Simulation summary

With r²SCAN, we obtain for OsPt<sub>8</sub>Ga<sub>7</sub>Sn<sub>8</sub> in F-43m, no. 216 an E<sub>f</sub> of -0.4 eV/atom.
With r²SCAN, we obtain for the (100) facet of CaO<sub>3</sub> in Aea2, no. 41 a surface energy γ of 0.6 J m⁻².
With HSE, we obtain for RbBi<sub>2</sub>Br<sub>7</sub> in P-1, no. 2 a calculated minimum vertical gap between the valence and conduction bands of 3.74 eV.
Calculations on Ca<sub>3</sub>Pb<sub>2</sub>O<sub>7</sub> in Cmc2<sub>1</sub>, no. 36 with r²SCAN yield a V/N of 14 A^3/atom.
Calculations on LiScSeS in P3m1 with r²SCAN+rVV10 yield a net spin moment of 0.0 μB per atom.
With HSEsol, we obtain for Ga<sub>8</sub>BiAs<sub>7</sub> in F-43m, no. 216 a V/N of 23 A^3/atom.
Calculations on the (10-11) facet of Sc<sub>2</sub>GaTe in P6<sub>3</sub>/mmc, no. 194 with LDA yield a surface energy γ of 0.7 J m⁻².
Calculations on InSbTe in Pnma, no. 62 with HSE yield a p-type Fermi surface complexity factor calculated with the HSE06 hybrid functional of 2.8, a smallest principal hole effective mass (HSE06) of 0.25 m0, a largest eigenvalue of the HSE06 hole effective mass tensor of 3.31 m0, a minimum same-k energy spacing between the topmost valence band and the next near the valence band maximum in HSE06 of 0.27 eV, an assured N<sub>v</sub>*K* for holes (HSE06) of 2.8 and an assured DOS mass m<sub>d</sub>* for holes from HSE06 of 0.97 m0.